oxygen vacancy with incorporated sulfur near the interface between amorphous Al2O3 and the amorphous InGaZnO4 beneath it, 0.7 Å from interface 2 on the amorphous InGaZnO4 side; HISS (remark: one site in one model; the glass itself may hold the carrier; the passivant doesn't stay bonded at the defect; includes a wider rearrangement of the stack; an unsure charge correction; its depth differs with its charge; the same calculation in HSE06 missed its lab check); E(+6/0) − EV, with EV of amorphous InGaZnO4 2.89 eV
substitutional gallium (Ga_Si) near the interface in an amorphous SiO2-on-InGaZnO4 stack, both layers amorphous, site in the amorphous SiO2 film, 1.0 Å off interface 2, CN = 4 (O); TASK (remark: one site in one model; one charge is only metastable; the same calculation in HSE06 missed its lab check); E(0/-1) − EV, with EV of amorphous InGaZnO4 -0.33 eV
C_O with added H near the a-HfO2/a-InGaZnO4 interface, 3.1 Å from interface 1 on the amorphous InGaZnO4 side; TASK (remark: one site in one model; a metastable level in HSE06; includes a wider rearrangement of the stack; its depth differs with its charge; the same calculation in HSE06 missed its lab check); E(+2/+1) − EV, with EV of amorphous InGaZnO4 1.34 eV